rev-vdW-DF2//r2SCAN+rVV10 run on pyridine adsorbed on fluorinated bixbyite Y2O3(111), with 9.3 F per nm², coverage 0.52 per nm², intact (remark: not checked against measurements; one of several forms of this termination) finished: adsorption energy (negative if bound) = -1.01 eV
rev-vdW-DF2 run on MgCp2 adsorbed on bare Al(111), coverage 0.91 per nm², intact (remark: the same calculation in r2SCAN+rVV10 missed its lab check) finished: adsorption energy (negative if bound) = -0.57 eV
rev-vdW-DF2 run on H₂O on F/Mo(321) at an F precoverage of 10.8 atoms/nm², 1.11 nm² cell (remark: this method missed its lab check on clean surfaces) finished: adsorption energy (negative if bound) = -0.44 eV
rev-vdW-DF2//r2SCAN+rVV10 run on Zr(NEtMe)4 adsorbed on α-cristobalite SiO2(101) with 4.9 F per nm², coverage 0.61 per nm², intact (remark: not checked against measurements) finished: adsorption energy (negative if bound) = -0.58 eV
RPBE-D3//r2SCAN+rVV10 run on CO adsorbed on GaN(0001), Cl-terminated at θ = 3/4 with respect to top Ga, coverage 0.95 per nm², intact (remark: not checked against measurements; distant slab atoms move, so it may depend on the cell's size; the slab has an unscreened polarization field) finished: adsorption energy (negative if bound) = -0.03 eV
r2SCAN+rVV10//rev-vdW-DF2 run on SiCl4 adsorbed on Rh(100) (remark: the same calculation in rev-vdW-DF2 missed its lab check) finished: adsorption energy (negative if bound) = -0.86 eV, formation energy (against HCl(g), SiH4(g) and H2(g)) = -4.18 eV
rev-vdW-DF2 run on NiCl₂ on the Ni/Si-terminated NiSi(010) surface (b < a < c setting) (remark: this method missed its lab check; some starts fell apart, so it may be short-lived) finished: adsorption energy (negative if bound) = -3.85 eV, formation energy (against Ni(s), HCl(g) and H2(g)) = -2.42 eV
ωB97M-V//r2SCAN+rVV10 run on dicobalt hexacarbonyl tert-butylacetylene adsorbed on amorphous Al2O3 with 7.2 F per nm², coverage 0.45 per nm², intact (remark: not checked against measurements; one small patch, and a learned potential made the glass; the surface is metastable, as it has a lower form) finished: adsorption energy (negative if bound) = -1.26 eV